DFT results

1. SrCa2Ir(001) surface (Cmcm, no. 63), d_slab = 18.4 Å: DFT-LDA work function φ 2.90 eV
2. La3IrPt(100) surface (C2/m, no. 12), d_slab = 14.2 Å: optB88-vdW density of states within about 0.2 eV of the Fermi energy 0.728 states/eV per atom
3. W3Te4(0001) surface (R-3, no. 148), d_slab = 7.8 Å: HSE12+SOC E_vac − E_CBM 4.43 eV
4. Ge2PtSe2Te2, bismuth substitutional on germanium in a sheet, 1-in-10 replacement: DFT (r2SCAN) a-axis lattice constant 3.860 Å, lattice constant b 11.55 Å, vertical distance between the top and bottom atoms 6.535 Å, mean dopant-site bond length (CN = 4) 2.822 Å, areal strain based on area per atom 2.104 %
5. Ga3Al2PAs4(010) surface (Cm, no. 8), d_slab = 8.0 Å: DFT (PBEsol) ionisation energy 5.22 eV
6. Al2CS (I-42d, no. 122), arsenic substitutional on sulfur, 1-in-10 replacement: DFT (PBEsol) (remark: doubtful) cell spin magnetic moment 0.250 Bohr magnetons, largest on-site spin moment 0.044 Bohr magnetons
7. Ru2IrCuAl4 (P4/mmm), Cd substituting for Al, 1 in 16: r²SCAN+SOC density of states within about 0.4 eV of the Fermi energy 0.338 states/eV per atom
8. Ti3Ni2 (P4/mmm), (110) surface, 6.3 Å film: DFT (PBEsol) work function φ 4.01 eV
9. TaMoN (P4/nmm, no. 129), gold substitutional on molybdenum, 1-in-8 replacement: r²SCAN+SOC substitutional energy 2.22 eV
10. MgHfPt2Sb2 (I-42d), (110) surface, 4.5 Å film: SCAN+rVV10 (remark: doubtful: it includes the strain energy of another functional's geometry) E_surf 1.50 J/m^2
11. MgLa4Cu (P4/mmm): DFT (PBEsol) density of states within about 0.4 eV of the Fermi energy 1.203 states/eV per atom, GH 16.15 GPa, isotropic Young's modulus in the Voigt–Reuss–Hill (VRH) scheme 41.01 GPa, elastic stiffness constant C11 54.75 GPa, elastic stiffness constant C12 20.13 GPa, elastic stiffness constant C13 25.45 GPa
12. In3AlN3P (P3m1), (11-20) surface, 7.1 Å film: vdW-DF2 E_vac − E_CBM 4.57 eV
13. MnGe4Se5(100) surface (I4, no. 79), d_slab = 8.7 Å: optPBE-vdW E_vac − E_CBM 3.97 eV
14. PdSnS4 (P2/m), sheet, 2 layers: DFT-LDA E_vac − E_CBM 5.62 eV
15. YCoF5 (C2/c), O substituting for F (2-fold site), 1 in 20: HSE12s (remark: doubtful) computed largest energy gap near the Fermi level 4.044 eV
16. FrVTe2 (C2/c): DFT (r2SCAN) largest on-site spin moment 2.097 Bohr magnetons